DFT results

Within r2SCAN meta-GGA, PdFe6LiN2 in Cm is found to have a net magnetization of 1.68 μ_B/atom.
Within GGA-PBE, Ta2FeO6 in R3 is found to have a net magnetization of 0.00 μ_B/atom.
YCsSe2 in P63/mmc was studied in r2SCAN meta-GGA, where its net magnetization equals 0.00 μ_B/atom.
Within r2SCAN meta-GGA, MnGeTe3 in C2/m is found to have a net magnetization of 0.80 μ_B/atom.